r²SCAN run on W7Cu [C2/m, monoclinic] finished: mean distance from the Cu site to its 14 nearest neighbours = 2.899 Å